r2SCAN gives monoclinic Zr₂ULi₂Se₆ (C2/m) an orbital-resolved DOS at E_F for U 6d (eV⁻¹ per U atom) of 0.48, an orbital-resolved DOS at E_F for U 5f (eV⁻¹ per U atom) of 0.43, an orbital-resolved DOS at E_F for Zr 4d (eV⁻¹ per Zr atom) of 1.02 and an orbital-resolved DOS at E_F for Se 4p (eV⁻¹ per Se atom) of 0.087.
r2SCAN gives triclinic AuGe₁₂Si₁₆P₃ (P1) an E_f of 0.03 eV atom⁻¹.
r2SCAN+U gives monoclinic MnS₃O₉ (Cc) a stiffness matrix element C44 of 13.6 GPa, a stiffness matrix element C55 of 12.0 GPa, a stiffness matrix element C66 of 8.8 GPa, a stiffness matrix element C15 of 2.0 GPa, a stiffness matrix element C25 of 4.1 GPa and a stiffness matrix element C35 of 4.6 GPa.
HSE06 gives monoclinic PuCoRbCl₆ (C2) a theoretical electronic band gap of 3.44 eV.
r2SCAN gives Sr2MgZn7 (P-4m2) an ω_p of 5.68 eV, a root-mean-square Fermi velocity of 7.15 ×10⁵ m/s, a bulk resistivity × electron mean free path of 11.4 ×10⁻¹⁶ Ω m², a ħω_p,min of 4.83 eV, a maximum plasma energy ħω_p of 6.06 eV and a ρ × λ (best axis) of 9.63 ×10⁻¹⁶ Ω m².
r2SCAN predicts that rhombohedral AlMg₃Sc₄ (R3̄m) has a L* of 80, an a* of 0.00, a b* of -1 and a CIELAB chroma of 1.
r2SCAN predicts that PdPtZn2 (P4/mmm) has a mean atomic volume of 14.0 Å3/atom.
r2SCAN predicts that CaLa2Co (R-3m) has a g(E_F) of 0.95 per eV per atom.
r2SCAN predicts that Ba2AlGe2 (C2/m) (remark: metallic, and in good metals electrons carry most of the heat) has a Pugh ratio (K/G) of 1.61, a longitudinal speed of sound of 3.85 km s⁻¹, a transverse acoustic velocity of 2.25 km s⁻¹, an average sound speed v_avg of 2.49 km s⁻¹, a Debye temp. of 236 K and a κ_L,min of 0.47 W/m·K.
r2SCAN gives orthorhombic IrCoMo₂ (Pmm2) a 4d orbital population per Mo atom (occupied states) of 5.3, a centroid of the occupied Mo 4d PDOS (E_F = 0) of -2.70 eV, a 3d orbital population per Co atom (occupied states) of 7.7, a centroid of the occupied Co 3d PDOS (E_F = 0) of -2.28 eV, a 5d orbital population per Ir atom (occupied states) of 7.8 and a centroid of the occupied Ir 5d PDOS (E_F = 0) of -3.63 eV.
r2SCAN predicts that monoclinic Y₆P₅Se (C2/m) has an ω_p of 3.39 eV, a root-mean-square Fermi velocity of 7.91 ×10⁵ m/s, a bulk resistivity × electron mean free path of 34.3 ×10⁻¹⁶ Ω m², a ħω_p,min of 3.26 eV, a maximum plasma energy ħω_p of 3.49 eV and a ρ × λ (best axis) of 31.8 ×10⁻¹⁶ Ω m².
r2SCAN predicts that monoclinic NbZr₂ScC₄ (P2/m) has a stiffness matrix element C11 of 468 GPa, a stiffness matrix element C12 of 116 GPa, a stiffness matrix element C13 of 123 GPa, a stiffness matrix element C22 of 460 GPa, a stiffness matrix element C23 of 122 GPa and a stiffness matrix element C33 of 452 GPa.
r2SCAN gives tetragonal Ni₄MoTi₅ (P4/mmm) an orbital-resolved DOS at E_F for Ti 3d (eV⁻¹ per Ti atom) of 0.99, an orbital-resolved DOS at E_F for Mo 4d (eV⁻¹ per Mo atom) of 0.78 and an orbital-resolved DOS at E_F for Ni 3d (eV⁻¹ per Ni atom) of 0.52.
r2SCAN gives cubic Rh₃TmC (Pm3̄m) a main component V_zz of the EFG tensor at Tm of 0.00 ×10²¹ V/m², a main component V_zz of the EFG tensor at Rh of 0.69 ×10²¹ V/m², a η_Q(Rh) of 0.00 and a main component V_zz of the EFG tensor at C of 0.00 ×10²¹ V/m².
r2SCAN predicts that tetragonal AgPdLa₂As₂O₂ (P4̄m2) has an optical reflectivity R at 450 nm of 34 %, an optical reflectivity R at 550 nm of 30 %, an optical reflectivity R at 633 nm of 21 % and an optical reflectivity R at 650 nm of 19 %.
r2SCAN+rVV10 predicts that rhombohedral NbTeSe (R3m) has a stiffness matrix element C11 of 126 GPa, a stiffness matrix element C12 of 39.6 GPa, a stiffness matrix element C13 of 11.1 GPa, a stiffness matrix element C33 of 47.9 GPa, a stiffness matrix element C44 of 14.8 GPa and a stiffness matrix element C14 of 4.2 GPa.
r2SCAN predicts that monoclinic TiNa₂O₃ (C2/c) has a stiffness matrix element C44 of 28.9 GPa, a stiffness matrix element C55 of 56.5 GPa, a stiffness matrix element C66 of 47.4 GPa, a stiffness matrix element C15 of -11.3 GPa, a stiffness matrix element C25 of 7.1 GPa and a stiffness matrix element C35 of -36.9 GPa.
r2SCAN gives monoclinic K₃VO₈C (Cm) an E_f of -1.81 eV atom⁻¹.
r2SCAN predicts that rhombohedral Ni₁₄La₃Ca (R3m) has a net magnetization of 0.19 μB per atom.
r2SCAN predicts that monoclinic Zn₄Au₃Ag₂ (C2/m) has an ω_p of 8.31 eV, a root-mean-square Fermi velocity of 13.0 ×10⁵ m/s, a bulk resistivity × electron mean free path of 9.59 ×10⁻¹⁶ Ω m², a ħω_p,min of 7.41 eV, a maximum plasma energy ħω_p of 8.74 eV and a ρ × λ (best axis) of 8.83 ×10⁻¹⁶ Ω m².
r2SCAN predicts that BaCdGaF7 (C2/c) has a size of the Ga NMR quadrupolar coupling C_Q of 9.08 MHz and a highest Ga NQR frequency of 5.02 MHz.
r2SCAN+rVV10 predicts that FrSrAs (P4/nmm) has a shear modulus μ of 8.9 GPa, a modulus of elasticity of 23.2 GPa, a Poisson's ratio of 0.31, a density ρ of 5.17 g/cm³, a B of 20.2 GPa and a universal anisotropy factor A_U of 1.8.
r2SCAN+U predicts that orthorhombic Cu₄TlF₇ (Immm) has a product of resistivity and electron mean free path along the least favourable axis of 866 ×10⁻¹⁶ Ω m² and a transport spin polarisation of -100 %.
r2SCAN gives rhombohedral Ba₇GaB₆O₁₈ (R3̄) an average net Bader charge per Ba atom of 1.63 e, an average net Bader charge per Ga atom of 2.06 e, an average net Bader charge per B atom of 2.39 e and an average net Bader charge per O atom of -1.55 e.